Computed values

MgO3V (No. 148), spins ferromagnetic; r2SCAN+D3(BJ)-ATM; largest single-site spin moment (m_max): 0.829 μ_B
Sc2C (P-3m1); r2SCAN; lattice parameter along the a axis: 3.329 Å; c-axis lattice parameter: 5.664 Å; density: 3.113 g/cm^3; mean NN distance: 2.285 Å; minimum first-shell coordination distance d_min of C: 2.285 Å; distance from carbon to the furthest atom in its first coordination sphere: 2.285 Å
As4S3Se2 (No. 15); LDA; computed band gap: 0.6 eV
Na3O4W (No. 121); LAK (remark: doubtful: it includes the strain energy of another functional's geometry); formation energy per atom: -2.1 eV atom⁻¹